Simulation summary

The initial uptake of (cyclopentadienyl)trimethoxohafnium with no inhibitor on clean Cu(111) vs. amorphous Al<sub>2</sub>O<sub>3</sub> with 7.2 OH/nm² (precursor gas at 10 Pa) was studied in transition-state theory on rev-vdW-DF2//r2SCAN+rVV10 (no better than guessing on published processes) (remark: this method missed its lab check on sticking probabilities; first steps on ideal surfaces, not a film's selectivity; one patch of a glass that a learned potential made; the limits are for a further step that takes 1 s or no time; the slab has a lower form; this approach missed its lab check on selectivity), where its lower limit of log10 of the uptake rate on Cu(111) over that on Al2O3 (150 °C) equals -7.9, its lower limit of log10 of the uptake rate on Cu(111) over that on Al2O3 (250 °C) equals -10.0, its lower limit of log10 of the uptake rate on Cu(111) over that on Al2O3 (350 °C) equals -11.2, its upper limit of log10 of the uptake rate on Cu(111) over that on Al2O3 (150 °C) equals -6.7, its upper limit of log10 of the uptake rate on Cu(111) over that on Al2O3 (250 °C) equals -7.0 and its upper limit of log10 of the uptake rate on Cu(111) over that on Al2O3 (350 °C) equals -7.0.